DFT (PBE) predicts that Cd2TeS (No. 115) (remark: doubtful: it includes the strain energy of another functional's geometry) has a mixing enthalpy with respect to F-43m CdS and F-43m CdTe of 38.61 meV/atom.